the reaction cyclo[CCHCHCHCH]* → cyclo[CCCHCHCH]* + H* on Si/Ti-terminated C54-TiSi2(131) (axes a < b < c) | rev-vdW-DF2 (remark: not checked against measurements) | ΔE_rxn (species adsorbed separately) 0.05 eV
CaF2 in Fm-3m, interstitial H, net spin 0 μB at charge +1 and 1 μB at charge 0 | DD-r2SCAN (remark: one charge is never the lowest (negative U)) | (1+/0) donor level above the valence band 8.49 eV | donor ionization energy (1+/0) 4.27 eV
cubic ruthenium monosilicide in Pm-3m, No. 221, I bound to the Ru vacancy | r2SCAN+rVV10 on rescaled r2SCAN geometries (remark: not checked against measurements; the small cell strains the interstitial, raising its energy) | log10 of the vacancy-to-host-atom ratio at which half of the iodine is trapped at 100 °C -67.3 | log10 of the vacancy-to-host-atom ratio at which half of the iodine is trapped at 400 °C -37.0 | log10 of the vacancy-to-host-atom ratio at which half of the iodine is trapped at 800 °C -22.9
amorphous Ga-Zn-O with Ga:Zn = 5:1, O atom (bonded to 2 Ga and 1 Zn; 2.84 Å from the defect) at interstitial H (charge -1; as H on metal; nearest metals Ga at 1.5 Å, Ga at 2.4 Å, Ga at 2.6 Å, Ga at 3.0 Å and Ga at 3.1 Å) | LAK on r2SCAN geometries (remark: such values missed their lab check; a learned potential made the glass; usually not the lowest form at this charge) | ¹⁷O C_Q 4.46 MHz
the reactant complex of the gas-phase insertion WCl5 + GeH2 → W(GeH2Cl)Cl4, doublet | ωB97X-D3(BJ) | entropy with respect to the infinitely separated reactants (298 K, 1 bar) -150.4 J/(mol K) | length of the extra tungsten-hydrogen bond connecting the two reaction partners 1.85 Å | W-H Mayer bond order (extra bond between the reactants) 0.47 | sum of Hirshfeld charges on the atoms of the first reactant -0.06 e | spin density summed over the first reactant's atoms 1.00
tetragonal SrTiO3 in I4/mcm, Al on Ti's site next to a vacancy of O, charge +2, spin 1/2, on the O site with 4 Sr and 2 Ti at a mean 2.49 Å, about C1 symmetry, nucleus: Ti with 6 O at 1.83 to 2.28 Å, 2.28 Å from the atom with the most spin, mean of 2 alike | r2SCAN on HSE06 geometries (remark: some of the distortion may be the host's own; in a test radical the isotropic part was over 25% off the all-electron value) | ⁴⁷Ti isotropic hyperfine coupling constant 1.28 MHz | axial component of the ⁴⁷Ti hyperfine tensor, (A∥ − a_iso)/2 -0.24 MHz
adsorbate-free rutile-type GeO2(110), ordered monolayer of the amine C18H39N (R-NH2 → RNH2*, R = octadecyl) | rev-vdW-DF2 (remark: not checked against measurements; sensitive to the slab's thickness; a small difference, which magnifies errors) | ΔE per added molecule (2.80 → 3.74 molecules/nm², ΔE < 0 favorable) -2.2 eV
HfZrO4 in Pc, Si on Hf's site, net spin 0 μB at charge 0 and 1 μB at charge -1, in a metastable form at charge 0 | DFT-r2SCAN (remark: the host also self-traps holes; from an extrapolated curve; such barriers missed their lab check, and real ones can be far lower) | nonradiative hole capture barrier in the Marcus approximation, charge state -1 before capture 0.78 eV
bilayer of GaSe-type Ga2SSe (S-Ga-Ga-Se from the bottom) on H-MoTe2 in AbA CbbC stacking, sites labeled bottom to top, uppercase for anions and lowercase for cations, strained to the same lattice parameter | rev-vdW-DF2 with spin-orbit coupling (remark: not checked against measurements) | calculated energy band gap 0.83 eV
single Pt atom adsorbed on monolayer 1T-PtSe2 | HSE06+D3(BJ)//r2SCAN+rVV10 (remark: the same calculation in r2SCAN+rVV10 missed its lab check on metal adatoms) | adatom adsorption energy, E_ads = E(slab+atom) − E(slab) − E(atom) -2.910 eV
hydrogen interstitial near the interface between monoclinic HfO2(001) and amorphous SiO2, z = 0.2 Å into a-SiO2 (z = 0 at interface 2), nearest bonded atoms 1 O at q = +2, 1 Hf and 1 Si at q = -1 | DFT-HSE06 (remark: one site in one model; a metastable level; includes a wider rearrangement of the stack; its rebonding leaves an atom further out short of a bond; the H stays a proton, with its electrons on the stack's own atoms; this method missed its lab check) | defect level (+1/0) measured from the valence band edge of monoclinic HfO2 4.71 eV | depth of the +1/0 charge transition level (CTL) below the CB edge of monoclinic HfO2 0.98 eV | (+1/0) charge transition level above the a-SiO2 VBM 5.32 eV | E_CBM(a-SiO2) − ε(+1/0) 2.15 eV | defect level (0/-1) measured from the valence band edge of monoclinic HfO2 3.68 eV | depth of the 0/-1 charge transition level (CTL) below the CB edge of monoclinic HfO2 2.00 eV
cyclo[CCCHCHCHCH]_ads → cyclo[CCCCHCHCH]_ads + H_ads at the Si/Ti-terminated Ti5Si3(0001) surface | rev-vdW-DF2 (remark: not checked against measurements; the program warned about an electronic state) | ΔE_rxn (species adsorbed separately) -0.85 eV
bare (111)-oriented iridium surface, ordered monolayer of the amine C6H7N (R-NH2 → RNH2*, R = phenyl), 2-molecule cell, 4.49 molecules/nm² | BEEF-vdW on rev-vdW-DF2 geometries (remark: not checked against measurements; a thicker slab probably binds a little more strongly; not every molecule is bonded to the surface) | reaction energy per molecule relative to the uncoated surface and gas-phase molecules (negative = favorable) -0.72 eV
single Pb atom on freestanding 1T-HfSe2 monolayer with one Se vacancy in the top Se layer, adsorption minimum, atom coming from beneath the sheet | r2SCAN+rVV10 | net Bader charge of Pb 0.73 e | shortest Pb–Se distance d_min 2.80 Å | shortest Pb–Hf distance d_min 3.13 Å
elemental silicon, bismuth–vacancy pair, charge +1, spin 1, about Cs symmetry, nucleus: Si with 3 Si at 2.34 to 2.35 Å, with the most spin, mean of 2 alike | r2SCAN on HSE06 geometries (remark: the ground state is unsure; the isotropic part lacks core polarization) | isotropic HFCC of ²⁹Si -133 MHz | b(²⁹Si) (A∥ = a + 2b) -23.2 MHz
Ge dangling bond back-bonded to three Ge atoms near the GeO2/Ge(001) interface, 0.9 Å into the Ge from interface 1, total charge 0, reaction: Ge-Cl + H2O → Ge-OH + HCl | r2SCAN + transition-state theory with a kT/h prefactor (remark: one path at one site in one model; the products have a lower arrangement; not checked against measurements) | base-10 logarithm of the reverse rate constant (s⁻¹) including zero-point energy at 125 °C 10.6 | base-10 logarithm of the reverse rate constant (s⁻¹) including zero-point energy at 400 °C 11.8
subsurface interstitial N under the Rh(100) surface, the most weakly bound atom of an adsorbed layer of 10.4 N atoms/nm² (6 per cell), with the others left on the surface, most stable site up to 2.15 Å deep | rev-vdW-DF2 (remark: a whole plane shifted sideways, so it may depend on the slab's size; metastable, as a structure with one of the layer's atoms under the surface lies lower) | smallest of the three nitrogen vibration frequencies in the rigid-lattice approximation 503 cm⁻¹ | frequency ν of the second stiffest of the three localized N modes with the host held fixed 600 cm⁻¹ | highest of three vibrational eigenfrequencies with only the N atom free to move 689 cm⁻¹
gaseous FeI3, name: iron triiodide | G0W0@ωB97X-D3(BJ)//ωB97X-D3(BJ) (remark: not checked against measurements) | IE of occupied level 7, numbered from the top with degenerate levels merged 10.5 eV | IE of occupied level 8, numbered from the top with degenerate levels merged 10.8 eV | IE of occupied level 9, numbered from the top with degenerate levels merged 11.1 eV | IE of occupied level 10, numbered from the top with degenerate levels merged 11.2 eV | IE of occupied level 11, numbered from the top with degenerate levels merged 12.4 eV | IE of occupied level 12, numbered from the top with degenerate levels merged 12.7 eV
amorphous GeSe network, reaction Ge-Se + NH3 → Ge-NH2 + H-Se of one molecule with one Ge-Se bond, one typical site, bond length 2.4 Å, attacked Ge bound to 2 Se and 2 Ge, leaving Se bound to 2 Ge with a bond angle of 96° | rev-vdW-DF2 on r2SCAN+rVV10 geometries (remark: barely checked against measurements; a learned potential made the glass; other bonds change too; probably about 0.2 eV too low, to judge by coupled cluster on molecules; the highest of 2 saddles; includes the molecule's move from another atom, where it may react more easily; the attacked bond doesn't fully break) | activation energy E_a from the lowest-energy pre-reaction state at the bond 1.77 eV
C vacancy with added 2 H near the interface of SiO2 on the polar faces of 4H-SiC, 4H-SiC(0001) Si-face/SiO2, interface no. 1, 3.8 Å on the semiconductor side | DFT-r2SCAN (remark: one site in one model; shallow levels aren't counted) | equilibrium defect charge at E_F − E_V = 0, referenced to the 4H-SiC valence band 2 e | stable defect charge in the n-type limit (E_F = E_CBM) of 4H-SiC -2 e
magnesium aluminium oxide spinel in Fd-3m, No. 227, niobium substituting for magnesium | r2SCAN with HSE06 band edges (remark: less sure for a partly filled d or f shell; the host's gap may be too narrow) | (2+/1+) double donor level above the valence band 3.89 eV | (2+/1+) double donor level below the conduction band 3.29 eV | (1+/0) donor level above the valence band 6.18 eV | donor ionization energy (1+/0) 1.01 eV
CdF2(111), reaction Cd* + 2 F* + Hacac(g) → Cd vacancy + CdF(acac)(g) + HF(g) at a top Cd atom (originally bonded to 7 F), 1.50 nm² cell | ωB97M-V//r2SCAN+rVV10 (remark: r2SCAN+rVV10 missed its lab check on which materials etch) | overall reaction energy per removed atom 4.28 eV
Pd2Si in P-62m, free-standing 1.25 nm thick (0001) film, 7 atomic layers, both faces Pd/Si-terminated and cut 1.75 Å above the next Pd/Si layer, 300 K, current along [1-100] | PBEsol on rescaled r2SCAN geometries (remark: not checked against measurements) | ballistic-limit G/W 4.06 G₀/nm | ballistic conductance per unit cross-sectional area 0.254 ×10¹⁵ S/m² | bulk-normalized ballistic conductance per area 0.736 | conductivity relative to bulk at the same constant relaxation time 0.862
isolated Ni adatom on Al(110) | r2SCAN+rVV10 | shortest adatom–Al bond length at the saddle point of the hop with the lowest activation energy 2.29 Å | vertical distance above the clean surface's outermost atom at the saddle of the minimum-barrier hop 0.53 Å | net Bader charge at the saddle point of the lowest-energy hopping path -2.16 e | unsigned Hirshfeld spin moment of the adatom in the transition state for the easiest hop 0.00 μB
amorphous mixed oxide of indium, gallium and zinc in the atomic proportions 3:2:1, Ga atom (bonded to 4 O; 3.29 Å from the defect) at interstitial H (charge -1; as a hydroxyl; nearest metals Ga at 2.4 Å, Ga at 2.5 Å, In at 2.6 Å, In at 2.9 Å and Ga at 3.3 Å) | DFT-r2SCAN (remark: not checked against measurements; a learned potential made the glass; metals trap two of the electrons, and in HSE06 such forms are almost never as stable as charge +1; without the cell's charged background, about 0.2 eV higher per unit of positive charge; with the core hole its sign may differ) | initial-state contribution to the Ga 1s binding energy shift from the average over Ga atoms in the defect-free film 0.23 eV | initial-state gallium 1s core-electron binding energy minus that of the same atom without the defect 0.11 eV
amorphous form of In2O3, O atom (neighbours In at 2.21 Å (which has 6 O), In at 2.28 Å (6 O), In at 2.30 Å (5 O), In at 2.32 Å (4 O); 2.46 Å from the defect) at an O vacancy with one H 3.3 Å away (charge 0; as H on metal; the missing O was bonded to 3 In; the metals nearest to the vacant site are In at 1.6 Å, In at 2.1 Å, In at 2.4 Å, In at 3.1 Å and In at 3.8 Å) | LAK on r2SCAN geometries (remark: not checked against measurements; a learned potential made the glass; this form is never the stable one in HSE06) | ¹⁷O Fermi contact term -43.5 MHz | principal ¹⁷O hyperfine coupling constant of smallest magnitude -33.4 MHz | principal value of A(¹⁷O) with the second-largest magnitude -33.6 MHz | largest-magnitude principal value of the ¹⁷O hyperfine tensor -63.5 MHz
hydroxylated m-ZrO2(-111) at a bridging OH coverage of 4.5 nm⁻², surface O atom (bonded to H and Zr, and to Ga of the adsorbate; accepting an H bond from O; 0.4 Å above the adsorbate-free surface's top heavy atom) beside intact adsorbed GaMe3, areal coverage of 0.75 per square nanometer | r2SCAN+rVV10 (remark: a bond of the surface opens) | interatomic distance between bonded O and H atoms 0.96 Å | interatomic distance between bonded O and Zr atoms 2.14 Å | O(surface)-Ga(adsorbate) bond distance 2.04 Å | H-to-acceptor distance in the hydrogen bond received from oxygen 2.24 Å
the reaction Ru(cymene)(chd)* → Ru(cyclo[C(CH(CH2)(CH3))CHCHC(CH3)CHCH])(chd)* + H* on Ru(10-15) precovered with 5.9 NH per nm², 1.69 nm² cell, chd: 1,3-cyclohexadiene, cymene: p-cymene | rev-vdW-DF2 (remark: the layer rearranges into a higher form than its reference, and a lower one may exist; the search may have missed a lower arrangement of the layer; a lower path, on which other bonds change too, may exist) | C–H distance in the transition state, breaking bond 1.45 Å | TS imaginary mode frequency with a frozen slab (absolute value) 752 cm⁻¹ | transition-state net Bader charge of the adsorbate -0.92 e | zero-point vibrational energy correction to the forward reaction barrier -0.14 eV
amorphous mixed oxide of indium, gallium and zinc in the atomic proportions 2:3:1, O atom (bonded to 1 In and 2 Ga; 3.29 Å from the defect) at an O vacancy with one H 2.5 Å away (charge -1; as H on metal; the missing O was bonded to 2 In, 1 Ga and 1 Zn; the metals nearest to the vacant site are In at 1.6 Å, Ga at 1.7 Å, Zn at 2.3 Å, In at 2.6 Å and In at 3.5 Å) | DFT-r2SCAN (remark: such values missed their lab check; a learned potential made the glass; metals trap two of the electrons, and in HSE06 such forms are almost never as stable as charge +1) | ¹⁷O C_Q 4.79 MHz | electric field gradient asymmetry parameter 0.65
Zr(N(CH3)2)4 adsorbed on Al-terminated D023-ZrAl3(110) | r2SCAN+rVV10//rev-vdW-DF2 (remark: the same calculation in rev-vdW-DF2 missed its lab check on binding energies) | adsorption free energy in the harmonic approximation at 200 °C and 10 Pa -0.84 eV | adsorption free energy in the harmonic approximation at 300 °C and 10 Pa -0.45 eV | adsorption free energy in the harmonic approximation at 400 °C and 10 Pa -0.06 eV
the reaction iPr-amd* → CH3CH(CH3)NCCH3* + CH3CH(CH3)N* on Al-terminated Ni2Al3(10-11), iPr-amd: N,N'-diisopropylacetamidinate | optB88-vdW//rev-vdW-DF2 (remark: the same calculation in rev-vdW-DF2 missed its lab check) | energy barrier for the surface reaction from the adsorbed initial state 0.48 eV
crystalline SiO2 in the α-cristobalite form, (101) face, with 4.9 F atoms/nm², ligand transfer F* + Al(C2H5)3 → C2H5* + AlF(C2H5)2, which hands C2H5 to a top Si atom (originally bonded to 3 O and 1 F), 1.63 nm² surface cell | RPBE//r2SCAN+rVV10 (remark: not checked against measurements) | reactant adsorption energy before reaction (negative means binding) 0.37 eV | ΔE (separated reactants → separated products) -0.77 eV | reaction energy with products still adsorbed, relative to the separated reactants -0.18 eV | product desorption energy -0.59 eV